amorphous GeSe2, reaction Se-Se + H2S → Se-SH + H-Se of one molecule with one Se-Se bond, at one 2.34 Å bond picked for a low transition state and for a low product, with the attacked Se bonded to 1 Se and 1 Ge, and the leaving Se to 1 Se and 1 Ge at an angle of 101° to the bond, with the molecule beside it, before it reacts
functional: r2SCAN+rVV10
remark: a learned potential made the glass
QTAIM charge of the attacked Se center: -0.20 e
atoms-in-molecules (AIM) net charge of the leaving selenium: -0.27 e
Bader effective charge of the S atom originating from the molecule: 0.05 e
partial charge (Bader) on the transferred H: -0.02 e